Li2NbBiO6 (R3), Ti substituting for Bi, 1 in 4 / PBE+U (remark: doubtful) / total spin magnetic moment of the cell: 0.998 μ_B
CdZn3SeSTe2 (Cm) / Stillinger-Weber (force field) / incompressibility: 68 GPa
(100)-oriented In2S2Se surface (C2), film thickness 4.9 Å / PBEsol+D3(BJ) / E_vac − E_CBM: 5.3 eV
CoAgCu3 (Imm2) / SevenNet-l3i5 (machine-learned potential) / formation energy: 0.2 eV atom⁻¹
(110)-oriented zinc-blende HgSe surface, film thickness 6.7 Å / PET-OMat-S+D3(BJ) (machine-learned potential) / specific surface energy: 0.3 J/m²
Ni4Pt2Si3 (Amm2) / DFT-PBE / mass density: 10.25 g/cm^3 / mean nearest-neighbour (NN) spacing: 2.340 Å / lattice constant a: 3.320 Å / b: 11.06 Å / c: 6.258 Å / average nearest-neighbor distance around Ni (CN = 4): 2.416 Å
La2SbBi (R-3m), neutral vacant antimony site, calculated in a cell of 28 atoms / DFT-PBEsol / density of states within about 0.4 eV of the Fermi energy: 0.340 states/eV per atom
Ag2CuSn (Pmn21) / DFT (LDA) / density of states within about 0.2 eV of the Fermi energy: 0.254 states/eV per atom